First-principles data

Compound, Symmetry, Theory, Remark, Net moment [μB/atom]
BaIrSiP3, "Cmcm, no. 63", r2SCAN, -, 0.00
iron tetranitride, "P4/mmm, no. 123", r2SCAN, -, 0.00
MgSc2O4, "Imma, no. 74", r2SCAN, -, 0.00
EuSnCl4, "P4/mmm, no. 123", r2SCAN+rVV10, the magnetic order is undecided, 1.17
Y3HgInCl12, "Cm, no. 8", r2SCAN+rVV10, -, 0.00
NbRuB3, "Cmcm, no. 63", PBEsol, -, 0.00
LiY2Ru2I3, P21/m, r2SCAN+rVV10, -, 0.00
LuY3ZrIn3, "P-6c2, no. 188", r2SCAN, -, 0.04
ordered Ba0.5Sr0.5C2, "C2, no. 5", r2SCAN, -, 0.00
SrAl4, "I4/mmm, no. 139", r2SCAN, -, 0.00
KLuZnS3, Cmcm, HSE06+D3, -, 0.00
NaCu2Ge2, "I4/mmm, no. 139", r2SCAN, -, 0.00
beta-manganese sulfide, "F-43m, no. 216", r2SCAN+rVV10, -, 0.00
GeBrCl, "Pm, no. 6", optB86b-vdW, -, 0.00
KLiMg3O4, "Cm, no. 8", r2SCAN, -, 0.00
NaSrSb, "P-62m, no. 189", PBE, -, 0.00
SrNiCuSi, "R3m, no. 160", PBEsol, -, 0.00
NaTaS2, "P63mc, no. 186", r2SCAN, -, 0.00
TlPb3Te3I, "Pm-3m, no. 221", r2SCAN+rVV10, -, 0.00
Na3LuF6, "Ia-3, no. 206", r2SCAN, -, 0.00
SrBeAsP, "P21/m, no. 11", r2SCAN, -, 0.00
CaYPdH5, "I4mm, no. 107", r2SCAN, -, 0.00
rubidium indium molybdate, "P-3, no. 147", r2SCAN+rVV10, -, 0.00
Cs2AgCl, "R-3m, no. 166", r2SCAN, -, 0.00